DFT results

## TaV2Ga (P4/mmm), Ga-site Si (Si_Ga), substitution level 1/8
PET-MAD-S 1.6 (machine-learned potential) results
substitutional energy: -0.59 eV

## Au3Ag (Cmmm), Ag-site Li (Li_Ag), substitution level 1/8
r2SCAN meta-GGA results
substitutional energy: -1.04 eV